compound; symmetry; case; method; remark; result
AgCuTh₂N₂Se₂; No. 49; -; HSE06 hybrid DFT; -; mean atomic volume 19.1 Å^3/atom
BaWS₄; No. 52; -; r2SCAN meta-GGA; -; "shear modulus 8 GPa; E-modulus 21 GPa"
Ag₂₄RuSb₇O₃₂(1 0 0) surface; No. 5; -; r2SCAN meta-GGA; -; surface formation energy 0.93 J/m2
RbSbO3; P6322; -; r2SCAN+rVV10; -; mean atomic volume 16.3 Å^3/atom
ZrTa2; P63/mmc; -; r2SCAN meta-GGA; -; E_form 0.06 eV atom⁻¹
CaSnTe2; I41/amd; (105) surface; r2SCAN+rVV10; -; surface formation energy 0.48 J/m2
Mg₁₅PtO₁₆; No. 131; -; r2SCAN0; -; mean atomic volume 9.6 Å^3/atom
Cu₅Be₂B₅Te₁₂; No. 82; hydrogen at an interstitial site (Hᵢ); r2SCAN+rVV10, against HSE06's band edges; -; "donor ionization energy 1.69 eV; acceptor transition level relative to the valence band maximum 0.09 eV; distance of the deepest charge transition level from the closer band edge 0.09 eV; ΔE_form(H_i, q = +1) at the VBM 1.72 eV"
half-Heusler HfPdSn; F-43m; elements: metals; r2SCAN meta-GGA; another defect is cheaper; lowest formation energy of an A_B + B_A antisite defect pair 4.57 eV
Nb₄N₅; No. 71; -; r2SCAN meta-GGA; -; computed bandgap energy 0.00 eV
LiSiB₆; No. 64; -; r2SCAN meta-GGA; -; compression modulus 169 GPa
strontium monoaluminate (SrAl₂O₄); No. 62; hydrogen at an interstitial site (Hᵢ); r2SCAN meta-GGA; -; "binding energy E_b of one inserted H atom -3.57 eV; relaxation volume of one H interstitial 5.7 Å3; change in total magnetic moment of the cell on adding one H atom 1 μ_B"